aluminum nitride (AlN), complex formed by substitutional S on the N site and substitutional Zr on the Al site, charge -1, spin 1/2, about C1 symmetry, nucleus: Al with 3 N at 1.85 to 1.87 Å and 1 S at 2.18 Å, 3.77 Å from the atom with the most spin | r²SCAN on HSE06 geometries (remark: the ground state is unsure; the isotropic part lacks core polarization) | ²⁷Al isotropic hyperfine coupling constant: 21.1 MHz | ²⁷Al dipolar hyperfine coupling b (A∥ = a_iso + 2b): 2.01 MHz
α-Al2O3 [R-3c, No. 167], complex formed by substitutional Zr on the Al site and substitutional Zr on the Al site, charge +1, spin 1/2, about D3 symmetry, nucleus: Al with 6 O at 1.83 to 2.01 Å, 3.51 Å from the atom with the most spin, mean of 6 alike | r²SCAN on HSE06 geometries (remark: the isotropic part lacks core polarization) | ²⁷Al isotropic hyperfine coupling constant: 2.15 MHz | ²⁷Al dipolar hyperfine coupling b (A∥ = a_iso + 2b): 0.37 MHz